Calculated properties

| Formula | Symmetry | Method | Result |
|---|---|---|---|
| Ta2MnZn2O8 | #15 | r²SCAN+U | electron density-of-states effective mass 8.2 m₀; conduction band effective density of states N_c at room temperature 5.9e+20 cm^-3; energy separation to the next conduction band of the same spin 0.01 eV; hole effective mass 15 m₀; hole DOS mass m_dh 11 m₀; effective density of states in the valence band at room temperature 9.1e+20 cm^-3 |
| NpZn3Cs2F12 | #166 | r2SCAN | electron density-of-states effective mass 24 m₀; conduction band effective density of states N_c at room temperature 3e+21 cm^-3; energy separation to the next conduction band of the same spin 0.24 eV; energy distance to the bottom of the conduction band of opposite spin 0.77 eV; hole DOS mass m_dh 20 m₀; effective density of states in the valence band at room temperature 2.2e+21 cm^-3 |
| PaGa2NaBr8 | #10 | r²SCAN+rVV10 | electron density-of-states effective mass 28 m₀; conduction band effective density of states N_c at room temperature 3.7e+21 cm^-3; splitting between the lowest and second-lowest conduction bands 0.18 eV; hole effective mass 2.0 m₀; m_h* (∥ layers) 2.3 m₀; hole DOS mass m_dh 2.0 m₀ |
| Cu2Ba2TeSeF2 | #99 | r2SCAN | electron density-of-states effective mass 0.47 m₀; conduction band effective density of states N_c at room temperature 8.1e+18 cm^-3; splitting between the lowest and second-lowest conduction bands 0.42 eV; hole effective mass 0.85 m₀; hole DOS mass m_dh 3.2 m₀; effective density of states in the valence band at room temperature 1.5e+20 cm^-3 |
| TaRhMnO6 | #102 | r²SCAN+U | electron density-of-states effective mass 1.6 m₀; conduction band effective density of states N_c at room temperature 4.8e+19 cm^-3; energy separation to the next conduction band of the same spin 0.07 eV; hole effective mass 5.2 m₀; hole DOS mass m_dh 11 m₀; effective density of states in the valence band at room temperature 8.9e+20 cm^-3 |
| SnSrNa2S4 | #161 | r2SCAN | electron density-of-states effective mass 0.43 m₀; conduction band effective density of states N_c at room temperature 7.1e+18 cm^-3; splitting between the lowest and second-lowest conduction bands 0.45 eV; hole effective mass 4.6 m₀; hole DOS mass m_dh 5.4 m₀; effective density of states in the valence band at room temperature 3.1e+20 cm^-3 |
| Ag2BiCl5 | C2/c | r²SCAN+rVV10 | electron density-of-states effective mass 2.2 m₀; conduction band effective density of states N_c at room temperature 8.4e+19 cm^-3; splitting between the lowest and second-lowest conduction bands 0.53 eV; hole effective mass 1.9 m₀; hole DOS mass m_dh 1.9 m₀; effective density of states in the valence band at room temperature 6.8e+19 cm^-3 |
| In2CeRbCl6 | #146 | r²SCAN+U | electron density-of-states effective mass 40 m₀; conduction band effective density of states N_c at room temperature 6.3e+21 cm^-3; energy separation to the next conduction band of the same spin 0.00 eV; energy distance to the bottom of the conduction band of opposite spin 0.82 eV; hole DOS mass m_dh 21 m₀; effective density of states in the valence band at room temperature 2.4e+21 cm^-3 |